First-principles data

1. SrScPt (P4/nmm): r²SCAN bulk modulus 42 GPa
2. hexagonal B2SnTa3 (P6_3/mmc): r²SCAN formation energy -0.54 eV per atom
3. triclinic FeLi4O12Te2V (P1): r2SCAN+U formation energy -1.82 eV per atom
4. monoclinic Cr3Fe (P2/m): r²SCAN nearest neighbours (Cr–Cr) 2.48 Å, nearest neighbours (Fe–Fe) 2.51 Å
5. rhombohedral Ag2Al7Ca2Sr (R-3m): r²SCAN shear modulus 46.3 GPa, Young's modulus 113 GPa, Poisson ratio 0.22, density 3.83 g/cm³, hydrostatic bulk modulus 67.4 GPa, universal anisotropy index 0.04
6. tetragonal La2NiPt4Sb3 (P-4m2): r²SCAN mean Bader charge (La) 1.65 e, mean Bader charge (Ni) 0.12 e, mean Bader charge (Pt) -1.10 e, mean Bader charge (Sb) 0.32 e
7. triclinic AgCu3 (P-1): r²SCAN resistivity times mean free path along worst axis 8.64 ×10⁻¹⁶ Ω m²
8. cubic IrRh5S8 (F-43m): r²SCAN colour CIELAB (L*) 75, colour CIELAB (a*) -1, colour CIELAB (b*) 2, colour CIELAB (C*) 2
9. monoclinic La2PuRb3S6 (C2/m): r2SCAN+rVV10 magnetisation 0.16 T
10. cubic PdPuRuU (F-43m): r²SCAN colour CIELAB (L*) 85, colour CIELAB (a*) 0.00, colour CIELAB (b*) 1, colour CIELAB (C*) 1
11. monoclinic Co3F12ScTl2 (C2/m): r2SCAN+U states at the Fermi level per eV per atom of its element (Tl 6s) 0.007, states at the Fermi level per eV per atom of its element (Tl 6p) 0.014, states at the Fermi level per eV per atom of its element (Co 3d) 2.37, states at the Fermi level per eV per atom of its element (Sc 3d) 0.015, states at the Fermi level per eV per atom of its element (F 2p) 0.11
12. monoclinic Cl4LiRbZn (P2_1/m): r2SCAN+rVV10 shifted to the HSE06 gap refractive index at long wavelengths 1.67, electronic permittivity 2.80, refractive index at 589 nm 1.69, birefringence at long wavelengths 0.024, birefringence at 589 nm 0.025, Abbe number 48
13. beta-HNiZr (Cmcm): r²SCAN mean Bader basin volume (Zr) 13.1 Å³, mean Bader basin volume (Ni) 15.6 Å³, mean Bader basin volume (H) 5.6 Å³
14. tetragonal Au2Si2Th (I4/mmm): r²SCAN (remark: metallic, and in good metals electrons carry most of the heat) bulk over shear modulus 2.66, longitudinal sound speed 4.17 km/s, transverse sound speed 2.09 km/s, mean sound speed 2.34 km/s, Debye temperature 260 K, minimum lattice thermal conductivity 0.65 W/(m K)
15. orthorhombic Ge3Ir2Tb3 (Cmcm): r²SCAN interband ε2 (0.5 eV) 42, interband ε2 (0.75 eV) 39, interband ε2 (1 eV) 22, interband ε2 (1.25 eV) 21, interband ε2 (1.5 eV) 18, interband ε2 (2 eV) 14
16. tetragonal GeHfLa (I4/mmm): r²SCAN electrons per atom (filled shells, Ge 4s) 1.3, band centre from the Fermi level (filled shells, Ge 4s) -8.37 eV, electrons per atom (filled shells, Ge 4p) 3.1, band centre from the Fermi level (filled shells, Ge 4p) -2.18 eV